formula; space group; case; functional; cell volume per atom [Å^3/atom]
HfZr2O6; P-3m1; at 8 GPa; DFT-PBEsol; 10.5
WMoSi4; Cmme; -; optB88-vdW; 13.8